r2SCAN meta-GGA gives Fe2S3 [Cmc21] a magnetic moment of 0.0 μB per atom.
r2SCAN meta-GGA gives GdPd2Ga3 [P6/mmm] a magnetic moment of 0.0 μB per atom.
r2SCAN+rVV10 predicts that MgFe2O4 [P-3m1] has a magnetic moment of 0.0 μB per atom. Experimentally, MgFe2O4 (spinel, Fd-3m) has a saturation moment per atom of 0.157 μB (0 K).
r2SCAN+U+rVV10 gives CoMn2O4 [Cm] a magnetic moment of 0.7 μB per atom. Experimentally, CoMn2O4 (spinel) has a saturation moment per atom of 0.014 μB (4 K).